Within r2SCAN+SOC, PdC$_{10}$N$_2$H$_{10}$Cl$_4$ [C2/m] is found to have an energy separation of the spin-split valence bands of 0.00 meV, a k-linear spin-splitting coefficient of the valence band of 0.00 eV Å, a conduction-band spin splitting of 0.00 meV and a coefficient α of the linear-in-k spin splitting in the conduction band of 0.00 eV Å.
Within r2SCAN+SOC, C$_{20}$H$_{22}$O$_4$ [C2] is found to have an energy separation of the spin-split valence bands of 0.00 meV and a conduction-band spin splitting of 0.00 meV.
Within r2SCAN+SOC, Hg2As3Br [C2/c] is found to have an energy separation of the spin-split valence bands of 0.00 meV, a k-linear spin-splitting coefficient of the valence band of 0.00 eV Å, a conduction-band spin splitting of 0.00 meV and a coefficient α of the linear-in-k spin splitting in the conduction band of 0.00 eV Å.
Within r2SCAN+SOC, HfTiCo2Bi2 [Pm] is found to have an energy separation of the spin-split valence bands of 0.00 meV, a conduction-band spin splitting of 5 meV and a coefficient α of the linear-in-k spin splitting in the conduction band of 0.12 eV Å.
Within r2SCAN+SOC, TlAgCeCl$_6$ [P$\bar{3}$1c] is found to have an energy separation of the spin-split valence bands of 0.00 meV, a k-linear spin-splitting coefficient of the valence band of 0.00 eV Å, a conduction-band spin splitting of 0.00 meV and a coefficient α of the linear-in-k spin splitting in the conduction band of 0.00 eV Å.
Within r2SCAN+SOC, Cd3(BO3)2 [Pnnm] is found to have an energy separation of the spin-split valence bands of 0.00 meV, a k-linear spin-splitting coefficient of the valence band of 0.00 eV Å, a conduction-band spin splitting of 0.00 meV and a coefficient α of the linear-in-k spin splitting in the conduction band of 0.00 eV Å.
CaGa$_2$Br$_4$ [C2/m] was studied in r2SCAN+SOC, where its energy separation of the spin-split valence bands equals 0.00 meV, its k-linear spin-splitting coefficient of the valence band equals 0.00 eV Å, its conduction-band spin splitting equals 0.00 meV and its coefficient α of the linear-in-k spin splitting in the conduction band equals 0.00 eV Å.
Within r2SCAN+SOC, CaCl2 [Pbcn] is found to have an energy separation of the spin-split valence bands of 0.00 meV, a k-linear spin-splitting coefficient of the valence band of 0.00 eV Å, a conduction-band spin splitting of 0.00 meV and a coefficient α of the linear-in-k spin splitting in the conduction band of 0.00 eV Å.